CCSD(T)//ωB97X-D3(BJ) run on dissociation of gaseous FeO(OH)2 into FeO(OH) and OH (remark: not checked against measurements; some of this molecule's thresholds have a large triples correction; a ground state's spin is unsure) finished: bond dissociation energy (BDE) at 0 K = 2.95 eV